DFT results

When TaCdI4 (C2/m) is calculated with vdW-DF-C09 (remark: doubtful: a missing or small moment may come from starting with too little spin, or none), the density of states within about 0.2 eV of the Fermi level is 0.595 states/eV per atom.

We ran optB88-vdW on intermetallic Zr$_5$In$_2$Sn (I4/mmm, no. 139) (cell parameters taken from Ti$_5$In$_2$Sn) and found that its density of states within about 0.2 eV of the Fermi level is 0.764 states/eV per atom.

When the lutetium nickel gallium germanide Lu$_3$NiGa$_2$Ge$_3$ (P$\bar{6}$2m, no. 189) is calculated with DFT-PBEsol, the density of states within about 0.2 eV of the Fermi level is 0.475 states/eV per atom.

When intermetallic CoPdSn$_2$ (P$\bar{3}$m1, no. 164) is calculated with DFT (LDA), the density of states within about 0.2 eV of the Fermi level is 0.577 states/eV per atom and the mean Fermi velocity is 6.171 10⁵ m/s.

When intermetallic VCd$_3$ (Pm$\bar{3}$m, no. 221) is calculated with DFT-PBEsol (remark: not the ground state; doubtful: the cells may be in different spin or electronic states, so their differences needn't come from the stated change), the density of states within about 0.2 eV of the Fermi level is 1.123 states/eV per atom, the mean Fermi velocity is 2.482 10⁵ m/s, the spin polarisation near the Fermi level is 14.54 % and the largest spin moment on one atom is 1.767 μB.

We ran hybrid DFT (HSE06) on FeCo3Au3 (Cm) (+3% uniaxial strain along [100], other dimensions held) (remark: doubtful: the cells may be in different spin or electronic states, so their differences needn't come from the stated change) and found that its density of states within about 0.2 eV of the Fermi level is 0.275 states/eV per atom, its spin polarisation near the Fermi level is -23.54 % and its largest spin moment on one atom is 3.407 μB.

When the zirconium tungsten chromium carbide ZrW$_2$CrC$_4$ (R3m, no. 160) is calculated with MVS, the density of states within about 0.2 eV of the Fermi level is 0.372 states/eV per atom, the spin polarisation near the Fermi level is 1.99 % and the largest spin moment on one atom is 2.482 μB.

When YCo2Si2 (I4/mmm) (at 20 GPa) is calculated with HSE12s, the density of states within about 0.2 eV of the Fermi level is 0.205 states/eV per atom.

We ran DFT-PBEsol on the platinum copper phosphide Pt$_5$CuP (P4/mmm, no. 123) (uniaxial strain ε = +2.4% along [100]) and found that its density of states within about 0.2 eV of the Fermi level is 0.790 states/eV per atom, its energy relative to the unstrained cell is 3.696 meV/atom and its uniaxial stress, positive in tension is 3.802 GPa.

When intermetallic CoPt$_7$ (Fm$\bar{3}$m, no. 225) is calculated with r2SCAN+rVV10, the density of states within about 0.2 eV of the Fermi level is 0.985 states/eV per atom, the spin polarisation near the Fermi level is -8.23 % and the largest spin moment on one atom is 2.355 μB.

When intermetallic HfPtNi$_2$Al$_4$ (R3m, no. 160) is calculated with DFT-PBEsol, the density of states within about 0.2 eV of the Fermi level is 0.498 states/eV per atom.

When intermetallic CuZr (Cm, no. 8) is calculated with DFT-PBEsol, the density of states within about 0.2 eV of the Fermi level is 1.005 states/eV per atom.